hybrid DFT (HSE06) predicts that ErAgP2Se6 in P-31c (remark: 4f levels left out) has a computed monolayer band gap of 2.63 eV.
Experiment gives ZnTe (F-43m) an ionisation energy of 5.79 eV. r2SCAN+rVV10 gives a (100)-oriented zinc-blende ZnTe surface (terminated by half a plane of Zn, with Te beneath, from the bulk band edges) an ionisation energy of 5.15 eV.